Simulation summary

| crystal | symmetry | theory | density [g/cm³] | energy above competing phases [meV/atom] | cohesive energy [eV/atom] | states at Fermi level [per eV per atom] |
|---|---|---|---|---|---|---|
| Hg2Cd | No. 139 | r2SCAN | 11.92 | 8 | 0.66 | 0.28 |